Calculated properties

According to r2SCAN, the Σ19 (116)[1-10] symmetric tilt grain boundary in bcc Nb has a d_min(Nb-Nb) of 2.50 Å.